DFT (r2SCAN) predicts that BaCu3Al2 [Cmcm] (remark: metallic, and in good metals electrons carry most of the heat) has a Pugh ratio (K/G) of 1.97, a vl of 4.53 km s⁻¹, a transverse speed of sound of 2.49 km s⁻¹, a mean sound speed of 2.78 km s⁻¹, a θ_Debye of 311 K and a minimal lattice thermal conductivity (k_min) of 0.75 W/m·K. r2SCAN+U gives K3TlCo2F9 [P-3m1] a m*_DOS (electrons) of 0.90 mₑ, a NC (300 K) of 2.1e+19 per cm³, a gap to the next-higher conduction band in the same spin channel of 3.14 eV, an effective mass of holes of 11 mₑ, a valence band DOS mass of 11 mₑ and an effective density of states in the valence band at 300 K of 9.6e+20 per cm³. DFT (r2SCAN) gives tetragonal PtNi4Ca2As3 [P-4m2] an imaginary part of the interband dielectric function at 0.5 eV of 54, an imaginary part of the interband dielectric function at 0.75 eV of 23, an imaginary part of the interband dielectric function at 1 eV of 19, an imaginary part of the interband dielectric function at 1.25 eV of 27, an imaginary part of the interband dielectric function at 1.5 eV of 23 and an imaginary part of the interband dielectric function at 2 eV of 14. DFT (r2SCAN) predicts that tetragonal IrNi2MgC [P4/mmm] has a DOS at the Fermi level (SOC included) of 0.33 per eV per atom and a cohesive energy Ec including the spin-orbit interaction of 5.09 eV atom⁻¹. r2SCAN+rVV10 predicts that monoclinic C14H16FeN2O6 [P21/c] has an energy above the ground-state hull of 154 meV/atom, a cohesive energy Ec of 4.95 eV atom⁻¹ and a theoretical density of 1.74 g/cm³. r2SCAN+rVV10 gives C8H12Br2Se [C2/c] a C46 of 0.9 GPa. DFT (r2SCAN) gives orthorhombic OsSc3O [Cmcm] a plasma energy ħω_p of 2.50 eV, a root-mean-square Fermi velocity of 2.33 ×10⁵ m/s, a figure of merit ρ0λ of 20.6 ×10⁻¹⁶ Ω m², a lowest free-carrier plasma energy of 1.66 eV, a largest intraband plasma frequency of 3.50 eV and a ρλ along the most favorable axis of 12.2 ×10⁻¹⁶ Ω m². DFT (r2SCAN) gives IrCu2Zn5 [I4/mmm] a calculated bandgap energy of 0.0 eV.